Calculated properties

BiPdCa (101) (space group Pnma, orthorhombic), slab: large by r2SCAN => hydrogen adsorption energy calculated with the r²SCAN functional -0.22 eV, CO adsorption energy (r2SCAN) -1.33 eV, E_ads(H) − E_ads(CO) (r²SCAN) 1.11 eV